Simulation summary

compound & symmetry & system & theory & remark & highest optical phonon frequency at Γ [cm⁻¹] \\
\hline
TiS₂ & P3̄m1, trigonal & (0001) biaxial strain, ε = +1% & LDA & without LO-TO splitting & 377 \\